Relaxed structures from a DFT study of these cases:
- an O vacancy with 2 N in place of 2 O beside it near the interface of amorphous SiO2 on amorphous InGaZnO4
- an O vacancy near the interface of amorphous SiO2 on amorphous InGaZnO4

They can include metastable forms and reference structures, such as a clean host or a free molecule. Learned potentials proposed many of the starting structures, and made any amorphous part.

A periodic cell (Ga20In20N2O147Si35Zn20, charge -2), relaxed in HSE06:
244
Lattice="11 0 0 0 11 0 0 0 26.3236" pbc="T T T"
O 6.758 4.499 0.019
Si 9.276 10.055 0.093
O 7.592 9.94 0.18
O 4.71 10.113 0.237
O 9.742 0.522 0.411
O 6.689 1.839 0.388
O 1.595 7.409 0.536
Zn 8.816 2.119 0.618
Zn 0.428 5.779 0.589
Ga 6.233 0.112 0.748
O 4.588 3.61 0.721
O 1.994 10.185 0.802
In 5.323 5.752 0.946
O 9.504 6 1.075
O 6.664 7.382 1.086
O 9.972 9.018 1.142
In 1.655 1.065 1.771
Zn 2.895 3.517 1.905
In 8.601 7.609 1.887
Ga 1.018 8.789 1.875
O 1.083 4.689 2.168
O 9.236 3.024 2.273
O 6.08 10.865 2.529
O 4.355 5.563 2.72
Zn 4.542 9.558 2.657
O 2.715 8.597 2.884
Ga 10.785 3.614 2.996
O 0.041 7.563 3.077
O 0.705 10.426 3.112
O 6.105 2.903 3.223
O 3.478 0.151 3.277
Zn 7.913 2.496 3.547
O 3.458 3 3.688
Zn 3.694 7.118 3.74
O 8.183 8.583 3.667
Ga 5.431 4.512 3.814
Zn 0.865 5.964 3.824
O 0.713 2.314 3.918
Zn 7.393 10.34 3.888
In 4.998 1.348 4.04
O 6.963 5.629 3.981
Ga 2.243 10.071 4.144
O 5.163 8.364 4.212
O 8.608 0.83 4.301
O 10.318 4.669 4.507
In 10.683 0.653 4.713
Zn 6.815 7.438 4.8
In 9.995 8.194 4.767
O 2.435 6.209 4.939
Ga 2.401 2.327 5.038
O 6.155 0.017 5.291
In 8.349 4.997 5.412
O 1.825 0.585 5.465
O 4.823 4.729 5.549
O 7.309 3.172 5.673
O 2.653 9.095 5.664
O 10.594 9.854 5.751
O 8.626 7.013 5.863
Zn 5.046 9.419 5.914
O 4.212 1.998 5.975
O 0.237 7.07 6.125
Zn 10.847 3.684 6.247
Ga 3.147 5.001 6.259
In 7.917 1.25 6.399
O 10.106 1.881 6.372
O 1.855 3.622 6.363
Ga 1.963 7.582 6.452
Ga 5.609 3.515 6.754
O 6.192 7.986 6.873
O 9.44 4.804 7.301
In 2.008 10.514 7.271
O 3.168 6.47 7.402
O 8.15 10.469 7.445
Ga 10.022 6.649 7.476
Ga 4.47 1.019 7.603
Zn 10.021 9.836 7.604
O 4.256 10.191 7.564
O 6.113 1.835 7.666
O 6.539 4.92 7.72
Ga 7.514 8.783 7.87
O 3.995 3.959 7.963
Zn 5.318 6.614 8.018
O 1.633 8.632 8.166
O 2.753 1.272 8.306
O 9.221 8.121 8.296
Zn 10.379 1.69 8.359
O 8.477 2.221 8.48
Ga 2.404 3.063 8.464
O 0.309 10.979 8.467
Ga 7.943 4.033 8.6
O 0.576 3.239 8.845
O 0.391 6.152 8.756
Ga 6.793 1.471 9.433
In 2.273 7.001 9.38
O 4.371 7.64 9.484
Ga 10.764 4.695 9.647
O 6.838 9.086 9.577
In 4.752 9.624 9.676
O 5.04 0.689 9.757
Zn 4.89 4.184 9.844
O 8.93 4.888 9.94
O 6.647 3.284 9.965
Zn 0.921 9.669 9.979
O 3.167 3.072 10.288
O 3.385 5.646 10.6
O 6.197 5.954 10.566
O 2.843 10.12 10.745
O 7.671 0.699 10.869
In 3.168 1.135 10.938
In 8.336 9.655 10.854
O 10.287 10.32 10.86
O 1.347 8.013 11.094
Ga 7.889 5.796 11.237
O 0.493 4.983 11.331
Ga 4.74 6.746 11.304
O 9.771 2.49 11.454
Zn 2.337 4.298 11.517
O 8.938 7.242 11.671
Ga 10.581 0.876 11.834
In 7.748 2.662 11.802
O 1.284 1.548 11.973
O 4.718 8.475 12.073
In 0.106 6.898 12.338
O 5.743 2.499 12.381
Zn 10.553 3.833 12.62
O 7.645 4.606 12.636
In 2.667 8.918 12.695
O 7.534 9.46 12.769
O 3.612 1.133 13.041
O 4.527 5.691 13.099
O 9.926 0.027 13.41
O 2.161 6.863 13.399
Si 5.111 1.533 13.546
O 2.407 4.172 13.463
Zn 8.476 7.888 13.509
Ga 5.734 9.191 13.517
Zn 7.9 0.196 13.63
O 5.92 0.124 13.679
O 10.233 5.489 13.662
O 10.364 8.366 13.691
O 1.351 10.093 13.778
In 5.938 4.22 13.87
Si 3.08 5.618 13.903
In 1.913 2.051 13.963
O 8.226 2.062 14.008
O 10.859 2.668 14.149
Si 10.812 9.851 14.144
O 6.661 7.781 14.425
O 4.077 9.228 14.515
O 5.088 2.539 14.782
Si 9.465 2.514 14.966
Si 9.738 5.421 15.192
O 8.638 6.609 15.433
O 9.08 3.989 15.534
O 6.322 5.308 15.507
O 3.366 5.638 15.499
Si 6.995 6.72 15.623
O 10.323 9.989 15.701
O 2.105 1.984 15.943
O 0.013 5.648 16.14
Si 4.055 9.689 16.076
O 9.72 1.516 16.209
O 5.37 10.596 16.311
O 2.743 10.503 16.518
O 7.88 10.761 16.531
Si 9.486 10.984 16.654
Si 3.557 5.124 17.022
Si 2.469 0.995 17.124
O 4.364 3.749 17.082
O 6.646 7.374 17.056
O 4.219 8.443 17.073
Si 6.493 0.198 17.274
O 6.294 1.797 17.407
Si 0.542 5.508 17.64
O 2.063 4.965 17.65
Si 4.942 2.537 17.947
Si 5.25 7.496 17.867
O 3.775 1.422 18
O 4.427 6.118 17.967
O 1.272 0.923 18.207
O 9.943 10.732 18.173
O 0.499 7.012 18.25
O 10.559 4.545 18.5
O 6.438 10.568 18.765
Si 10.926 0.692 19.03
O 10.083 2.05 19.254
O 5.716 8.1 19.302
O 5.337 3.09 19.422
O 2.534 8.131 19.562
Si 1.102 7.387 19.687
Si 10.329 3.553 19.757
Si 5.814 9.617 19.903
O 4.276 9.976 20.275
O 0.269 0.021 20.447
O 3.11 4.007 20.412
O 1.312 6.012 20.48
O 0.118 8.387 20.488
O 0.646 3.507 20.672
Si 4.687 3.853 20.675
O 9.086 4.031 20.689
Si 3.283 8.831 20.825
O 5.255 5.361 20.854
Si 1.762 4.584 21.065
Si 0.57 9.709 21.323
O 6.633 9.761 21.273
O 4.042 7.676 21.663
O 2.138 9.564 21.694
O 4.943 3.004 22.021
Si 4.984 6.419 22.054
Si 8.785 3.932 22.279
O 6.445 6.982 22.416
O 7.502 3.004 22.552
O 1.892 4.776 22.632
O 10.774 9.811 22.697
O 8.86 8.023 22.835
Si 6.699 10.354 22.8
O 6.029 0.821 22.874
O 8.499 5.404 22.91
Si 6.062 2.418 23.023
O 10.106 3.405 23.042
O 8.29 10.589 23.059
Si 7.825 6.849 23.202
O 4.319 5.619 23.288
Si 9.383 9.46 23.395
Si 2.865 5.093 23.895
O 6.072 9.37 23.887
O 5.741 2.863 24.539
Si 10.505 3.461 24.621
O 2.264 6.457 24.57
O 7.559 6.858 24.807
O 0.641 2.341 24.907
N 2.92 3.789 24.881
Si 2.282 2.32 25.031
O 2.877 9.021 25.05
O 9.644 9.417 24.971
O 10.786 4.966 25.184
N 3.009 0.899 25.284
O 9.072 3.187 25.375
In 8.61 5.255 25.743
Si 2.733 7.524 25.667
In 6.118 8.398 25.657
Si 3.113 10.39 25.926
Si 5.843 3.138 26.132
O 4.289 7.161 26.112

A periodic cell (Ga20In20N2O147Si35Zn20, charge +2, net moment 2 μB), relaxed in HSE06:
244
Lattice="11 0 0 0 11 0 0 0 26.3236" pbc="T T T"
O 6.393 4.411 0.008
Si 9.059 9.874 0.134
O 4.242 2.739 0.159
O 6.76 1.803 0.371
O 1.282 7.72 0.446
O 2.337 0.762 0.486
In 4.737 5.777 0.453
O 9.495 0.3 0.626
Ga 6.247 0.094 0.722
Zn 8.887 2.027 0.684
Zn 0.178 5.911 0.77
O 9.185 5.926 1.115
O 6.122 7.451 1.154
O 9.514 8.766 1.251
Ga 0.285 8.606 1.796
In 7.968 7.13 2.131
O 8.86 3.192 2.227
O 0.826 4.657 2.163
In 1.89 1.002 2.434
O 4.363 5.231 2.449
O 6.053 10.549 2.438
Zn 5.12 8.773 2.478
O 3.252 8.191 2.568
O 0.94 10.003 2.798
Ga 10.513 3.531 2.871
Zn 2.619 4.367 2.894
O 0.163 1.829 3.113
O 5.894 2.67 3.122
O 10.936 7.353 3.122
O 3.451 10.925 3.294
Zn 7.761 2.353 3.515
O 2.872 2.588 3.513
Ga 5.635 4.423 3.609
O 8.034 8.428 3.727
Ga 2.491 9.415 3.692
O 7.1 5.586 3.759
Zn 3.818 6.817 3.803
Zn 7.407 10.223 3.891
In 5.012 1.015 4.018
Zn 0.593 5.85 4.178
O 8.517 0.748 4.302
O 5.223 8.013 4.411
O 2.486 5.633 4.527
O 10.315 4.364 4.553
In 10.595 0.641 4.74
In 9.876 8.146 4.732
Zn 6.852 7.296 5.139
Ga 2.569 2.201 5.302
O 4.84 4.583 5.312
O 6.141 10.79 5.284
O 1.613 0.673 5.397
In 8.394 4.827 5.385
O 7.266 3.095 5.499
O 2.544 8.962 5.454
O 10.534 9.79 5.653
O 8.654 6.829 5.821
O 4.295 1.869 5.856
O 0.241 6.918 5.966
Zn 5.047 9.242 6.002
Ga 3.212 4.968 6.211
In 7.912 1.226 6.415
O 10.043 1.831 6.371
O 1.873 3.582 6.351
Zn 10.876 3.579 6.497
Ga 1.824 7.66 6.517
Ga 5.637 3.508 6.669
O 6.303 7.945 7.049
In 1.992 10.528 7.125
O 3.001 6.46 7.213
O 9.454 4.742 7.28
Ga 10.028 6.565 7.44
O 4.169 10.129 7.497
O 8.226 10.491 7.473
O 6.121 1.837 7.58
O 6.637 4.9 7.562
Zn 10.089 9.795 7.572
Ga 4.511 0.935 7.652
O 4.016 3.954 7.809
Ga 7.582 8.86 7.994
O 2.743 1.306 8.062
O 1.56 8.659 8.067
O 9.28 8.086 8.183
Zn 10.314 1.606 8.446
Ga 2.376 3.057 8.377
Zn 5.755 6.607 8.423
O 0.342 10.97 8.418
O 8.455 2.232 8.474
Ga 7.944 4.041 8.608
O 0.521 3.244 8.727
O 0.429 6.116 8.67
In 2.292 7.005 9.329
Ga 6.764 1.542 9.415
O 4.332 7.661 9.427
O 5.006 0.708 9.623
Ga 10.774 4.7 9.642
O 6.885 9.166 9.671
Zn 4.792 4.11 9.798
In 4.761 9.617 9.785
O 6.582 3.366 9.89
O 8.941 4.968 9.873
Zn 0.902 9.746 10.014
O 3.094 3.05 10.167
O 6.303 6.188 10.393
O 3.483 5.585 10.504
O 2.841 10.181 10.733
O 10.29 10.506 10.835
O 7.61 0.802 10.851
In 3.113 1.18 11
O 1.363 8.049 10.996
In 8.346 9.832 10.989
Ga 7.944 5.885 11.2
O 0.516 5.04 11.293
Ga 4.771 6.753 11.289
O 9.763 2.604 11.437
Zn 2.338 4.308 11.472
O 9.004 7.293 11.69
Ga 10.589 1.011 11.907
In 7.743 2.682 11.857
O 1.288 1.703 11.986
O 4.771 8.55 11.967
O 5.699 2.568 12.305
In 0.142 6.98 12.332
Zn 10.556 3.947 12.636
O 7.616 4.678 12.55
In 2.704 8.986 12.697
O 7.615 9.549 12.888
O 3.598 1.192 13.046
O 4.571 5.764 13.017
O 2.216 6.932 13.3
O 9.924 0.112 13.43
O 2.463 4.233 13.403
Si 5.116 1.591 13.494
Zn 8.536 7.928 13.544
Ga 5.774 9.242 13.475
O 5.933 0.192 13.6
O 10.375 5.585 13.741
O 10.429 8.462 13.684
O 1.379 10.214 13.694
Si 3.119 5.686 13.837
In 5.96 4.272 13.862
Zn 7.897 0.235 13.96
In 1.927 2.145 14.018
O 8.232 2.158 14.024
O 10.863 2.744 14.116
Si 10.86 9.951 14.136
O 6.616 7.76 14.316
O 4.095 9.291 14.428
O 5.12 2.585 14.735
Si 9.484 2.63 14.97
Si 9.787 5.537 15.248
O 3.388 5.709 15.426
O 8.648 6.717 15.356
O 9.104 4.104 15.519
O 6.371 5.333 15.49
Si 6.993 6.772 15.557
O 10.438 10.118 15.711
O 2.024 2.058 16
Si 4.073 9.752 16.001
O 9.772 1.653 16.219
O 5.428 10.609 16.217
O 10.93 5.767 16.347
O 7.94 10.895 16.304
O 2.789 10.603 16.429
Si 9.551 0.111 16.622
Si 3.58 5.16 16.945
O 4.404 3.798 16.953
O 6.631 7.46 16.962
O 4.189 8.491 16.977
Si 6.554 0.259 17.146
Si 2.468 1.04 17.138
O 6.308 1.843 17.322
O 2.106 4.92 17.588
Si 0.604 5.484 17.773
Si 5.232 7.555 17.771
Si 4.966 2.608 17.857
O 4.425 6.171 17.89
O 3.789 1.506 17.972
O 9.87 10.875 18.172
O 1.313 0.836 18.26
O 0.683 6.912 18.524
O 6.621 10.589 18.611
O 10.706 4.492 18.699
Si 10.968 0.632 19.103
O 5.714 8.176 19.19
O 5.375 3.248 19.294
O 10.295 2.032 19.549
O 2.692 8.265 19.598
Si 5.945 9.684 19.753
Si 1.426 7.298 19.882
Si 10.548 3.546 19.994
O 4.449 10.194 20.167
O 0.23 10.761 20.427
O 1.962 5.973 20.64
Si 4.94 3.93 20.667
O 5.142 5.538 20.746
O 0.42 8.136 20.83
Si 3.464 9.071 20.776
O 0.866 3.594 20.913
O 3.374 3.686 20.938
O 9.356 4.027 21.021
O 6.83 9.715 21.096
Si 2.076 4.532 21.344
Si 0.718 9.613 21.432
O 4.35 7.998 21.603
O 2.32 9.748 21.708
O 5.785 3.261 21.863
Si 5.15 6.646 21.916
O 6.72 6.865 22.243
Si 9.15 3.826 22.604
Si 6.83 10.251 22.629
O 6.239 0.767 22.662
O 10.932 9.718 22.83
Si 6.499 2.32 22.927
O 8.078 2.672 22.945
O 2.123 4.806 22.954
O 9.062 7.811 23.044
O 8.391 10.369 23.061
O 8.535 5.2 23.33
O 4.438 6.087 23.274
Si 7.902 6.736 23.295
O 10.545 3.506 23.375
Si 9.527 9.314 23.478
O 6.026 9.306 23.642
Si 3 5.736 23.948
O 2.171 7.094 24.327
O 5.85 2.687 24.384
N 3.181 1.479 24.711
Si 10.89 3.783 24.939
O 7.358 6.812 24.852
O 9.709 9.354 25.079
N 3.374 4.809 25.341
O 10.84 5.348 25.294
O 2.458 9.621 25.254
In 5.985 8.435 25.449
O 1.306 3.078 25.455
Si 2.948 3.187 25.481
Si 2.443 8.026 25.62
O 9.509 3.278 25.698
In 8.43 5.129 25.74
Si 3.21 10.948 25.77
Si 5.819 2.921 25.97
O 4.006 7.649 26.017
O 4.739 10.563 26.112
O 7.399 9.821 26.321

A periodic cell (Ga20In20N2O147Si35Zn20, charge +4, net moment 2 μB), relaxed in HSE06:
244
Lattice="11 0 0 0 11 0 0 0 26.3236" pbc="T T T"
O 4.236 2.743 0.073
Si 9.108 9.905 0.095
O 6.756 1.834 0.35
O 2.411 0.817 0.459
O 1.31 7.629 0.496
O 9.574 0.333 0.55
In 4.895 5.894 0.638
Ga 6.283 0.116 0.732
Zn 8.91 2.036 0.687
Zn 0.172 5.856 0.783
O 9.186 5.928 1.088
O 6.209 7.532 1.173
O 9.544 8.803 1.236
Ga 0.304 8.572 1.806
In 8.099 7.237 2.114
O 8.877 3.187 2.229
O 0.838 4.628 2.171
In 1.898 0.989 2.442
O 4.382 5.226 2.504
Zn 5.173 8.828 2.545
O 6.1 10.59 2.451
O 3.321 8.18 2.56
O 0.997 9.973 2.757
Ga 10.528 3.509 2.893
Zn 2.623 4.369 2.934
O 0.169 1.801 3.122
O 5.903 2.681 3.136
O 10.87 7.335 3.121
O 3.482 10.923 3.268
Zn 7.77 2.359 3.522
O 2.883 2.58 3.52
Ga 5.665 4.421 3.673
Ga 2.535 9.404 3.677
O 7.111 5.592 3.802
O 8.055 8.46 3.751
Zn 3.833 6.84 3.866
Zn 7.428 10.253 3.931
In 5.014 1.036 4.039
Zn 0.581 5.854 4.198
O 8.532 0.777 4.333
O 5.245 8.039 4.438
O 2.483 5.648 4.537
O 10.329 4.348 4.568
In 10.599 0.667 4.793
In 9.886 8.165 4.773
Zn 6.87 7.293 5.145
Ga 2.572 2.213 5.315
O 4.833 4.594 5.347
O 6.146 10.815 5.304
O 1.628 0.679 5.409
In 8.414 4.825 5.39
O 2.562 8.958 5.439
O 7.252 3.109 5.529
O 10.566 9.805 5.68
O 8.666 6.833 5.841
O 4.294 1.88 5.883
O 0.246 6.921 5.971
Zn 5.069 9.259 6.034
Ga 3.202 4.978 6.232
In 7.897 1.24 6.444
O 10.03 1.844 6.419
O 1.871 3.589 6.363
Zn 10.874 3.587 6.543
Ga 1.828 7.673 6.513
Ga 5.632 3.515 6.699
O 6.314 7.957 7.064
In 1.992 10.538 7.141
O 3.006 6.478 7.22
O 9.435 4.744 7.301
Ga 10.015 6.573 7.447
O 4.17 10.146 7.518
O 8.232 10.502 7.484
O 6.115 1.853 7.625
O 6.606 4.888 7.636
Zn 10.093 9.804 7.599
Ga 4.506 0.952 7.676
O 4.001 3.961 7.828
Ga 7.586 8.874 8.017
O 2.739 1.309 8.112
O 1.555 8.669 8.06
O 9.28 8.094 8.203
Ga 2.366 3.069 8.39
Zn 5.747 6.624 8.42
O 0.348 10.981 8.443
Zn 10.302 1.606 8.484
O 8.437 2.231 8.541
Ga 7.933 4.041 8.648
O 0.513 3.252 8.735
O 0.425 6.122 8.665
In 2.279 7.018 9.322
O 4.324 7.68 9.433
Ga 6.758 1.54 9.464
Ga 10.772 4.713 9.643
O 4.993 0.725 9.665
O 6.876 9.201 9.686
Zn 4.782 4.141 9.772
In 4.753 9.636 9.792
O 8.94 4.986 9.887
O 6.558 3.354 9.988
Zn 0.872 9.741 10.02
O 3.087 3.067 10.184
O 6.298 6.21 10.393
O 3.476 5.602 10.494
O 2.825 10.172 10.74
O 10.245 10.508 10.822
In 3.047 1.173 10.94
O 7.549 0.817 10.956
O 1.353 8.056 10.996
In 8.319 9.814 11.042
Ga 7.955 5.956 11.168
O 0.515 5.06 11.291
Ga 4.753 6.791 11.253
O 9.78 2.617 11.421
Zn 2.339 4.335 11.471
O 8.982 7.376 11.678
Ga 10.558 1.002 11.891
In 7.784 2.717 11.877
O 1.261 1.681 11.976
O 4.764 8.56 11.981
In 0.133 6.996 12.326
O 5.712 2.694 12.517
O 7.659 4.732 12.522
Zn 10.569 3.961 12.628
In 2.69 8.987 12.702
O 3.587 1.219 13.012
O 4.548 5.795 13
O 7.585 9.547 12.952
O 2.195 6.934 13.31
O 9.915 0.115 13.428
O 2.454 4.228 13.4
Si 5.079 1.531 13.498
Ga 5.76 9.189 13.512
Zn 8.546 7.933 13.58
O 5.911 0.19 13.65
O 10.327 5.603 13.706
O 10.437 8.472 13.686
O 1.38 10.241 13.698
In 6.029 4.495 13.802
Si 3.096 5.685 13.837
Zn 7.903 0.231 13.995
In 1.858 2.117 13.988
O 8.215 2.164 14.016
O 10.838 2.76 14.118
Si 10.861 9.963 14.139
O 6.611 7.699 14.334
O 4.081 9.266 14.443
O 5.159 2.684 14.664
Si 9.46 2.64 14.972
Si 9.795 5.537 15.234
O 3.418 5.691 15.414
O 8.671 6.73 15.391
O 9.083 4.118 15.507
O 6.407 5.316 15.55
Si 7.023 6.769 15.612
O 10.435 10.127 15.71
O 2.126 2.011 15.944
Si 4.052 9.695 16.029
O 9.742 1.652 16.212
O 5.407 10.562 16.227
O 10.99 5.728 16.278
O 7.924 10.875 16.284
O 2.771 10.541 16.477
Si 9.535 0.106 16.619
O 4.403 3.728 16.88
Si 3.599 5.118 16.926
O 6.65 7.462 17.004
O 4.186 8.422 16.984
Si 6.541 0.214 17.145
Si 2.461 1.005 17.132
O 6.272 1.801 17.277
O 2.127 4.89 17.574
Si 0.628 5.48 17.727
Si 5.236 7.511 17.799
Si 4.949 2.571 17.851
O 4.47 6.097 17.884
O 3.77 1.476 17.989
O 1.259 0.874 18.206
O 9.838 10.866 18.168
O 0.705 6.936 18.425
O 6.618 10.556 18.611
O 10.697 4.517 18.651
Si 10.934 0.652 19.079
O 5.696 8.143 19.22
O 5.372 3.25 19.256
O 10.232 2.048 19.497
O 2.707 8.268 19.568
Si 1.416 7.32 19.801
Si 5.949 9.657 19.766
Si 10.516 3.559 19.935
O 4.462 10.172 20.197
O 0.236 10.801 20.406
O 1.929 5.967 20.53
Si 4.929 3.923 20.63
O 5.144 5.529 20.721
O 0.406 8.158 20.745
O 0.851 3.564 20.832
Si 3.455 9.053 20.774
O 3.36 3.692 20.885
O 9.354 4.063 20.988
O 6.842 9.698 21.104
Si 2.042 4.531 21.23
Si 0.705 9.622 21.384
O 4.298 7.954 21.63
O 2.304 9.733 21.69
O 5.758 3.241 21.826
Si 5.142 6.622 21.896
O 6.7 6.858 22.244
Si 9.146 3.833 22.564
Si 6.824 10.25 22.631
O 6.232 0.765 22.665
O 2.045 4.848 22.838
O 10.919 9.71 22.784
Si 6.499 2.321 22.887
O 8.075 2.676 22.888
O 9.056 7.809 23.013
O 8.377 10.364 23.089
O 10.536 3.497 23.346
O 8.534 5.2 23.32
O 4.432 6.004 23.258
Si 7.901 6.736 23.273
Si 9.529 9.308 23.454
O 5.996 9.31 23.637
Si 2.953 5.72 23.82
O 5.861 2.734 24.345
O 2.166 7.026 24.37
N 3.164 1.342 24.662
O 7.364 6.823 24.838
Si 10.853 3.766 24.911
O 9.738 9.324 25.057
N 3.258 4.683 25.225
O 10.879 5.321 25.288
Si 2.886 2.984 25.449
In 6.039 8.469 25.447
O 2.473 9.539 25.354
O 1.262 3.03 25.455
O 9.462 3.289 25.663
In 8.428 5.153 25.71
Si 2.466 7.936 25.679
Si 3.241 10.874 25.796
Si 5.823 2.939 25.93
O 4.043 7.544 26.015
O 4.771 10.516 26.141
O 6.33 4.455 26.305
O 7.445 9.868 26.307

A periodic cell (Ga20In20N2O147Si35Zn20, charge +3, net moment 3 μB), relaxed in HSE06:
244
Lattice="11 0 0 0 11 0 0 0 26.3236" pbc="T T T"
O 4.226 2.743 0.072
Si 9.097 9.883 0.106
O 6.749 1.829 0.344
O 9.56 0.318 0.547
O 2.402 0.824 0.453
O 1.305 7.616 0.497
In 4.888 5.893 0.647
Ga 6.28 0.11 0.73
Zn 8.908 2.025 0.692
Zn 0.167 5.843 0.789
O 9.183 5.919 1.09
O 6.212 7.512 1.173
O 9.531 8.784 1.246
Ga 0.286 8.557 1.809
O 8.876 3.175 2.227
O 0.844 4.605 2.155
In 8.065 7.157 2.176
O 6.116 10.579 2.445
In 1.903 0.984 2.45
O 4.383 5.208 2.501
O 3.34 8.161 2.543
Zn 5.187 8.823 2.552
O 1.003 9.958 2.743
Ga 10.528 3.501 2.893
Zn 2.623 4.355 2.942
O 0.161 1.786 3.104
O 5.912 2.671 3.12
O 10.877 7.317 3.125
O 3.498 10.904 3.228
Zn 7.779 2.352 3.537
O 2.884 2.567 3.525
Ga 5.679 4.41 3.664
Ga 2.545 9.389 3.654
O 7.131 5.59 3.767
O 8.066 8.453 3.758
Zn 3.837 6.828 3.868
Zn 7.434 10.243 3.944
In 5.017 1.027 4.028
Zn 0.585 5.842 4.217
O 8.542 0.764 4.346
O 5.26 8.011 4.428
O 2.49 5.636 4.532
O 10.326 4.347 4.559
In 10.616 0.655 4.788
In 9.897 8.161 4.778
Zn 6.878 7.298 5.176
Ga 2.588 2.202 5.334
O 4.855 4.598 5.335
O 6.123 10.781 5.281
O 1.657 0.654 5.371
In 8.415 4.826 5.416
O 2.589 8.928 5.41
O 7.273 3.102 5.5
O 10.604 9.794 5.676
O 8.674 6.831 5.838
O 4.323 1.889 5.86
O 0.258 6.915 5.973
Zn 5.053 9.241 6.025
Ga 3.223 4.97 6.236
O 1.884 3.593 6.349
O 10.078 1.841 6.408
In 7.946 1.26 6.462
Ga 1.846 7.667 6.508
Zn 10.901 3.587 6.554
Ga 5.643 3.512 6.698
O 6.315 7.949 7.065
In 2 10.533 7.131
O 3.022 6.474 7.213
O 9.472 4.749 7.297
O 8.254 10.477 7.433
Ga 10.045 6.571 7.463
O 4.16 10.136 7.498
O 6.134 1.838 7.597
O 6.657 4.901 7.567
Zn 10.117 9.796 7.602
Ga 4.522 0.934 7.667
O 4.023 3.965 7.824
O 2.749 1.329 8.024
O 1.56 8.664 8.043
Ga 7.596 8.87 8.007
O 9.294 8.092 8.194
Ga 2.393 3.065 8.408
Zn 5.759 6.619 8.441
O 0.365 10.981 8.439
Zn 10.329 1.609 8.503
O 8.467 2.235 8.491
Ga 7.947 4.045 8.636
O 0.535 3.256 8.738
O 0.446 6.117 8.676
In 2.295 7.024 9.335
Ga 6.756 1.544 9.445
O 4.331 7.676 9.436
O 5 0.712 9.629
Ga 10.779 4.711 9.657
O 6.894 9.188 9.675
Zn 4.8 4.125 9.835
In 4.77 9.623 9.826
O 6.585 3.37 9.901
O 8.947 4.987 9.883
Zn 0.907 9.772 10.048
O 3.106 3.051 10.186
O 6.294 6.188 10.399
O 3.481 5.593 10.509
O 2.842 10.194 10.752
O 10.283 10.53 10.834
O 7.607 0.801 10.87
In 3.113 1.189 11.039
O 1.357 8.061 10.993
In 8.351 9.825 11.018
Ga 7.939 5.898 11.211
O 0.52 5.051 11.302
Ga 4.765 6.76 11.303
O 9.755 2.614 11.432
Zn 2.339 4.319 11.484
O 8.984 7.324 11.685
Ga 10.581 1.026 11.92
In 7.737 2.682 11.883
O 1.28 1.722 11.996
O 4.771 8.56 11.973
O 5.683 2.567 12.306
In 0.133 6.992 12.329
Zn 10.55 3.951 12.634
O 7.599 4.687 12.554
In 2.699 8.992 12.715
O 7.607 9.553 12.91
O 4.562 5.775 13.024
O 3.587 1.201 13.077
O 2.204 6.94 13.3
O 9.913 0.118 13.432
O 2.455 4.244 13.415
Si 5.111 1.599 13.509
Ga 5.766 9.249 13.494
O 5.922 0.196 13.612
Zn 8.527 7.93 13.56
O 10.325 5.594 13.71
O 10.422 8.468 13.68
O 1.368 10.226 13.69
Si 3.109 5.698 13.845
In 5.952 4.287 13.874
Zn 7.886 0.237 13.979
In 1.913 2.161 14.033
O 8.222 2.161 14.029
O 10.849 2.753 14.12
Si 10.852 9.957 14.135
O 6.599 7.763 14.329
O 4.08 9.287 14.438
O 5.129 2.596 14.746
Si 9.472 2.635 14.977
Si 9.766 5.542 15.228
O 3.38 5.728 15.432
O 8.634 6.725 15.363
O 9.089 4.11 15.521
O 6.357 5.341 15.508
Si 6.979 6.78 15.572
O 10.431 10.118 15.709
O 2.011 2.066 16.011
Si 4.056 9.748 16.011
O 9.756 1.651 16.222
O 5.416 10.598 16.223
O 10.946 5.774 16.285
O 7.93 10.883 16.304
O 2.772 10.603 16.436
Si 9.541 0.105 16.619
O 4.38 3.798 16.946
Si 3.568 5.168 16.946
O 6.621 7.47 16.978
O 4.172 8.49 16.993
Si 6.544 0.251 17.144
Si 2.457 1.042 17.142
O 6.303 1.836 17.304
O 2.09 4.938 17.589
Si 0.589 5.516 17.727
Si 4.961 2.603 17.831
Si 5.219 7.555 17.782
O 4.417 6.167 17.902
O 3.787 1.501 17.968
O 9.865 10.862 18.168
O 1.305 0.85 18.269
O 0.66 6.966 18.443
O 6.607 10.588 18.616
O 10.663 4.543 18.651
Si 10.946 0.652 19.088
O 5.693 8.171 19.211
O 5.387 3.243 19.265
O 10.24 2.055 19.483
O 2.682 8.297 19.57
Si 1.397 7.342 19.804
Si 5.941 9.681 19.761
Si 10.503 3.569 19.921
O 4.454 10.188 20.21
O 0.208 10.816 20.439
O 1.923 5.99 20.526
Si 4.922 3.924 20.621
O 5.143 5.53 20.721
O 0.835 3.589 20.823
O 0.396 8.171 20.768
Si 3.445 9.067 20.775
O 3.347 3.708 20.865
O 9.337 4.055 20.98
O 6.833 9.709 21.105
Si 2.034 4.549 21.214
Si 0.697 9.635 21.402
O 4.283 7.956 21.622
O 2.297 9.746 21.702
O 5.726 3.241 21.839
Si 5.133 6.627 21.89
O 6.69 6.866 22.242
Si 9.133 3.829 22.555
Si 6.815 10.248 22.634
O 6.22 0.763 22.676
O 2.037 4.857 22.825
O 10.916 9.714 22.808
Si 6.481 2.322 22.889
O 8.057 2.677 22.882
O 9.049 7.807 23.008
O 8.368 10.36 23.095
O 10.521 3.493 23.34
O 8.525 5.199 23.309
O 4.424 6.01 23.254
Si 7.894 6.734 23.267
Si 9.52 9.304 23.463
O 5.99 9.305 23.64
Si 2.946 5.718 23.814
O 5.851 2.736 24.349
O 2.16 7.022 24.372
N 3.156 1.334 24.66
O 7.361 6.815 24.833
Si 10.839 3.758 24.907
O 9.723 9.303 25.065
N 3.243 4.671 25.213
O 10.862 5.313 25.288
O 1.249 3.022 25.443
Si 2.875 2.974 25.448
O 2.466 9.533 25.365
In 6.04 8.457 25.451
O 9.448 3.278 25.657
In 8.424 5.151 25.712
Si 2.46 7.928 25.684
Si 3.234 10.871 25.799
Si 5.814 2.937 25.933
O 4.04 7.536 26.01
O 4.764 10.517 26.141
O 6.323 4.452 26.306
O 7.435 9.859 26.3
